Computed values

[optB88-vdW on rev-vdW-DF2 geometries] bare Cu(111) surface, ordered monolayer of the thiol C2H6S (R-SH → RS* + ½ H2, R = ethyl), 4.55 molecules per nm², 1 per cell (remark: this kind of calculation missed its lab check; without the metal adatoms that real thiolates bind; such changes were mostly too negative; noisy by about 0.05 eV): ΔWF upon coating = -1.32 eV
[r²SCAN+rVV10 on rev-vdW-DF2 geometries] Al2O3(0001) (α phase, clean surface), ordered monolayer of the carboxylic acid C5H10O2 (R-COOH → RCOO* + H*, R = butyl, H* on a surface anion), 2.56 molecules per nm², 1 per cell (remark: this kind of calculation missed its lab check; such changes were mostly too negative): change in work function after coating, taken as the vacuum-level step with band bending neglected = -0.97 eV